Simulation summary

Compound  Symmetry  Functional  Result
Ti3VCN  Amm2  PBEsol+DMFT  maximum dynamically screened moment of a d shell in the paramagnetic state 0.189 Bohr magnetons; max. instantaneous d moment 1.827 Bohr magnetons; mass enhancement factor 1.221
NiPd₂Fe₃  Imma, orthorhombic  PBEsol+DMFT  maximum dynamically screened moment of a d shell in the paramagnetic state 2.601 Bohr magnetons; max. instantaneous d moment 2.798 Bohr magnetons
IrRu₅  Cmmm, orthorhombic  PBEsol+DMFT  maximum dynamically screened moment of a d shell in the paramagnetic state 0.131 Bohr magnetons; max. instantaneous d moment 1.586 Bohr magnetons; mass enhancement factor 1.185
Ni₂PtRh₂Co₃  Cm, monoclinic  PBEsol+DMFT  maximum dynamically screened moment of a d shell in the paramagnetic state 1.202 Bohr magnetons; max. instantaneous d moment 1.777 Bohr magnetons; mass enhancement factor 2.482
Ni₂SiSe₄  Fd3̄m, cubic  PBEsol+DMFT  maximum dynamically screened moment of a d shell in the paramagnetic state 0.336 Bohr magnetons; max. instantaneous d moment 1.062 Bohr magnetons; mass enhancement factor 1.652
Co4PdNi  P-6m2  PBEsol+DMFT  maximum dynamically screened moment of a d shell in the paramagnetic state 1.113 Bohr magnetons; max. instantaneous d moment 1.724 Bohr magnetons; mass enhancement factor 2.550
AuNi₂Zn₉  P4/mmm, tetragonal  PBEsol+DMFT  maximum dynamically screened moment of a d shell in the paramagnetic state 0.040 Bohr magnetons; max. instantaneous d moment 0.871 Bohr magnetons; mass enhancement factor 1.084
Fe₂Mg₂Ge₂N  C2/m, monoclinic  PBEsol+DMFT  maximum dynamically screened moment of a d shell in the paramagnetic state 0.316 Bohr magnetons; max. instantaneous d moment 1.795 Bohr magnetons; mass enhancement factor 1.381